{"compound": "MgCd5HgTe7", "space_group": "P1", "system": "neutral antisite magnesium on the cadmium sublattice (site 2 of 5), 28-atom supercell", "method": "evGW0@r2SCAN", "theoretical widest DOS gap near the Fermi level EF [eV]": 1.596, "theoretical HOMO-LUMO energy gap ΔEHL [eV]": 1.596}
{"compound": "KGaCr2O8", "space_group": "C2/m", "system": "neutral chromium vacancy defect, 36-atom supercell", "method": "r2SCAN+rVV10", "theoretical widest DOS gap near the Fermi level EF [eV]": 1.609, "theoretical HOMO-LUMO energy gap ΔEHL [eV]": 1.609}
{"compound": "ordered InP0.6Sb0.4", "space_group": "C2", "system": "neutral antimony vacancy defect, 30-atom supercell", "method": "HSE06 hybrid DFT", "theoretical widest DOS gap near the Fermi level EF [eV]": 0.692, "theoretical HOMO-LUMO energy gap ΔEHL [eV]": 0.000}
{"compound": "rhombohedral Bi2Se3", "system": "tantalum at the bismuth position, 1 out of 14", "method": "rVV10", "remark": "doubtful: the moment doesn't fit the electron count, so bands are partly filled on this k-mesh", "theoretical widest DOS gap near the Fermi level EF [eV]": 0.553, "theoretical HOMO-LUMO energy gap ΔEHL [eV]": 0.000, "lab value": "undoped Bi2Se3 (tetradymite, R-3m): band gap 0.27 eV (298 K)"}